First-principles data

- Lu3YS6 in No. 43: r2SCAN bulk modulus 56 GPa
- TlAsO2 in No. 14: r²SCAN+rVV10 theoretical least direct gap 3.22 eV
- MgInAlSiO6 in No. 146: r2SCAN theoretical band gap 4.0 eV
- CoSi3P3 in No. 8: r2SCAN energy of formation -0.3 eV/atom